First-principles data

When the reaction La* + 3 F* + 2 CH4(g) → La vacancy + LaF(CH3)2(g) + 2 HF(g) at a top La atom (originally bonded to 9 F) on (0001) facet of LaF3 (periodic surface cell, 1.33 nm² in area) is calculated with RPBE//r2SCAN+rVV10 (remark: r2SCAN+rVV10 missed its lab check on which materials etch), the energy of the overall reaction per atom removed is 8.64 eV.
We ran ωB97M-V//r2SCAN+rVV10 on the reaction Hf* + 4 F* + SiI4(g) → Hf vacancy + HfF3I(g) + SiFI3(g) at a top Hf atom (originally bonded to already come out onto the surface, 6.3 Å from its site, and has 6 F) on fluorinated monoclinic HfO2(-111), with 18.3 F per nm² (in a rebuilt form of the surface, 1.31 nm² cell) (remark: r2SCAN+rVV10 missed its lab check on which materials etch; the surface has many rebuilt forms, and lower ones may exist; the surface is metastable, as it has a lower form) and found that its energy of the overall reaction per atom removed is 2.69 eV.
We ran ωB97M-V//r2SCAN+rVV10 on the reaction Zr* + 4 F* + 3 iPrOH(g) → Zr vacancy + ZrF(OiPr)3(g) + 3 HF(g) at a top Zr atom (originally bonded to 6 F) on β-ZrF4 (100) surface (periodic surface cell, 1.54 nm² in area) (remark: r2SCAN+rVV10 missed its lab check on which materials etch) and found that its energy of the overall reaction per atom removed is 4.66 eV.
When the reaction Cu* + I* + CO(g) → Cu vacancy + CuI(CO)(g) at a top Cu atom (originally bonded to 3 I) on (110) facet of CuI (periodic surface cell, 1.52 nm² in area) is calculated with r2SCAN+rVV10 (remark: not checked against measurements; includes a rearrangement of the surface; the vacancy's form may be peculiar to r2SCAN+rVV10), the energy of the overall reaction per atom removed is 1.62 eV.
When the reaction Mg* + 2 Cl* + Hacac(g) → Mg vacancy + MgCl(acac)(g) + HCl(g) at a top Mg atom (originally bonded to 5 Cl) on (10-14) facet of MgCl2 (periodic surface cell, 1.56 nm² in area) is calculated with RPBE//r2SCAN+rVV10 (remark: r2SCAN+rVV10 missed its lab check on which materials etch), the energy of the overall reaction per atom removed is 1.46 eV.
We ran HSE06-D3(BJ)//r2SCAN+rVV10 on the reaction Hf* + 4 F* + 3 CH4(g) → HfF(CH3)3(g) + 3 HF(g) at the added Hf atom (originally bonded to 6 F) on HfF4(100) with one added HfF4 unit (1.52 nm² cell) (remark: r2SCAN+rVV10 missed its lab check on which materials etch) and found that its energy of the overall reaction per atom removed is 8.55 eV.
When the reaction Mo* + 3 HCOOH(g) → Mo(HCOO)3(g) + 1.5 H2(g) at the added Mo atom (originally bonded to 4 Mo) on Mo(110) with an adatom (1.75 nm² cell) is calculated with r2SCAN+rVV10 (remark: not checked against measurements), the energy of the overall reaction per atom removed is -0.52 eV.
When the reaction In* + 3 F* + 3 H2(g) → In vacancy + InH3(g) + 3 HF(g) at a top In atom (originally bonded to 6 F) on (01-12) facet of InF3 (periodic surface cell, 1.17 nm² in area) is calculated with HSE06-D3(BJ)//r2SCAN+rVV10 (remark: r2SCAN+rVV10 missed its lab check on which materials etch), the energy of the overall reaction per atom removed is 5.66 eV.